Computed values

Compound & Space group & System & Theory & Remark & Result \\
\hline
hexagonal La₂O₃ & P3̄m1 & Co_{La} defect, charge state -2, total spin 1, approximate point group C1 & DD-PBE0 on HSE06 geometries & - & total spin population on the Co atoms 1.99 electrons; total spin population on the La atoms -0.04 electrons; total spin population on the O atoms 0.05 electrons \\
4H-SiC & P6₃mc & Nᵢ-S_{C} complex, 4H polytype, charge 0, spin 1/2, on the hexagonal site of C, about C1 symmetry, nucleus: Si with 3 C at 1.84 to 1.88 Å, 1 S at 2.14 Å and 1 Si at 2.63 Å, with the most spin & PBEsol on HSE06 geometries & this charge is never the stable one & site spin magnetisation (Voronoi-cell integration) 0.199 electrons \\
dissociation of adsorbed Si₃H₈ into adsorbed SiH₃SiH₂ and SiH₃ on the Si-terminated (112) surface of tetragonal WSi₂ carrying 6.4 Br atoms per nm² & - & surface cell area 1.24 nm² & harmonic transition-state theory on rev-vdW-DF2 & this method missed its lab check on clean surfaces' barriers; the surface itself rearranges; the layer has a lower arrangement that the search missed; the layer rearranges into a higher form than its reference, and a lower one may exist; DFT didn't follow the whole path & log10(k_f/s⁻¹) at 200 °C -7.2; log10(k_f/s⁻¹) at 300 °C -4.1; log10(k_f/s⁻¹) at 400 °C -1.9 \\
α-Al₂O₃ & R3̄c & Cuᵢ-Ca_{Al} complex, charge 0, atom: Ca with 6 O at 2.06 to 2.40 Å, part of the defect & r2SCAN & - & ground-state q_Bader(Ca) 1.49 e \\
BaTiO₃ & P4mm & tetragonal perovskite phase, [100] shear on (011), remaining stresses relaxed to zero & r2SCAN & in r2SCAN the structure is unstable, or nearly so, even before it's strained & shear component of the Cauchy stress at an imposed shear strain of 1.4% 0.97 GPa; shear component of the Cauchy stress at an imposed shear strain of 1.92% 1.56 GPa; shear component of the Cauchy stress at an imposed shear strain of 2.4% 2.15 GPa; shear component of the Cauchy stress at an imposed shear strain of 3.5% 3.30 GPa; shear component of the Cauchy stress at an imposed shear strain of 7% 6.93 GPa; shear component of the Cauchy stress at an imposed shear strain of 10.5% 10.1 GPa \\
wurtzite ZnO & - & P_{O} defect, total magnetic moment 0 μB for q = +3 and 1 μB for q = +2, metastable configuration at q = +3 & r2SCAN & the same atoms are lower as another defect; it has rearranged away from the named sites; one charge is never the lowest (negative U); from an extrapolated curve; such values missed their lab check & E_rel (q = +3, from the q = +2 geometry) 1.99 eV; E_rel (q = +2, from the q = +3 geometry) 1.45 eV \\
polar orthorhombic (Pca21) HfO2 with Ba on 3.12% of the cation sites and Ta on 6.25% of the cation sites & - & stress-free, one quasi-random Hf29Ta2BaO64 cell, uniform polarization reversal with the polar and spacer layers swapping roles & HSE06 on r²SCAN+rVV10 geometries & not checked against measurements; may be too low, as this method's own top may lie elsewhere & energy barrier for polarization reversal 30.5 meV per formula unit \\
otherwise clean InAs(110) & - & reaction C2H5* + H* → C2H6(g) (recombinative desorption) at two top atoms that face each other across a trough (In-C2H5 and As-H), 1.57 nm² cell & transition-state theory on ωB97M-V//r²SCAN+rVV10 & r2SCAN+rVV10 missed its lab check on barriers & log10 of the rate constant in s⁻¹ at 400 °C 3.7; log10 of the rate constant in s⁻¹ at 550 °C 5.3; log10 of the rate constant in s⁻¹ at 700 °C 6.4 \\